At the DFT-r2SCAN level, an In atom (with a share of the trapped electrons; neighbours O at 2.15, 2.17, 2.35 and 2.47 Å; nearest metal Zn at 2.82 Å; 6.72 Å from the defect) at interstitial H (charge -1; as a hydroxyl; nearest metals Zn at 2.5 Å, In at 2.5 Å, Zn at 2.5 Å, In at 2.9 Å and Zn at 3.1 Å) in amorphous In-Zn oxide (In:Zn = 2:1) (remark: such values missed their lab check, which had only other elements; a learned potential made the glass; it may ionize in a larger cell; metals trap two of the electrons, and in HSE06 such forms are almost never as stable as charge +1) shows a C_Q (e²qQ/h) of ¹¹⁵In of -306 MHz and an asymmetry ηQ of the quadrupole coupling tensor of 0.59. At the DFT-r2SCAN level, an In atom (bonded to 5 O; 3.45 Å from the defect) at an O vacancy (charge +2; the missing O was bonded to 3 In and 1 Zn; nearest metals Zn at 1.3 Å, In at 2.3 Å, In at 2.4 Å, In at 2.9 Å and Zn at 3.2 Å) in amorphous oxide of In and Zn in the atomic ratio 5:1 (remark: such values missed their lab check, which had only other elements; a learned potential made the glass; includes a lasting rearrangement of the glass) shows a C_Q (e²qQ/h) of ¹¹⁵In of -164 MHz and an asymmetry ηQ of the quadrupole coupling tensor of 0.12. According to HSE06 on r²SCAN geometries, an In atom (bonded to 5 O at 2.07 to 2.29 Å) in In-Ga-Zn oxide (amorphous, 3:2:1 metal atomic ratio) (defect-free, quenched sample 4) (remark: such values missed their lab check, which had only other elements; a learned potential made the glass) has a C_Q (e²qQ/h) of ¹¹⁵In of 156 MHz. At the HSE06 on r²SCAN geometries level, an In atom (bonded to 6 O; 3.64 Å from the defect) at an O vacancy with one H 2.6 Å away (charge -1; as H on metal; the missing O was bonded to 3 In and 1 Ga; the metals nearest to the vacant site are In at 1.7 Å, Ga at 2.2 Å, In at 2.2 Å, Ga at 2.5 Å and Ga at 3.5 Å) in amorphous oxide of In and Ga in the atomic ratio 2:1 (remark: such values missed their lab check, which had only other elements; a learned potential made the glass; metals trap two of the electrons, and in HSE06 such forms are almost never as stable as charge +1) shows a C_Q (e²qQ/h) of ¹¹⁵In of -85 MHz. At the DFT-r2SCAN level, an In atom (bonded to 6 O; 3.81 Å from the defect) at an O vacancy holding one H (charge -1; as H on metal; the missing O was bonded to 3 In and 1 Ga; nearest metals Ga at 1.7 Å, In at 1.9 Å, In at 2.4 Å, In at 2.5 Å and In at 3.6 Å) in amorphous oxide of In and Ga in the atomic ratio 3:1 (remark: such values missed their lab check, which had only other elements; a learned potential made the glass; it may ionize in a larger cell; metals trap two of the electrons, and in HSE06 such forms are almost never as stable as charge +1) shows a C_Q (e²qQ/h) of ¹¹⁵In of -306 MHz and an asymmetry ηQ of the quadrupole coupling tensor of 0.04. At the DFT-r2SCAN level, an In atom (bonded to 6 O at 2.06 to 2.44 Å) (the higher in coupling of 2 such) in In2O3 in the amorphous phase (defect-free, quenched sample 6) (remark: such values missed their lab check, which had only other elements; a learned potential made the glass) shows a C_Q (e²qQ/h) of ¹¹⁵In of 177 MHz and an asymmetry ηQ of the quadrupole coupling tensor of 0.56.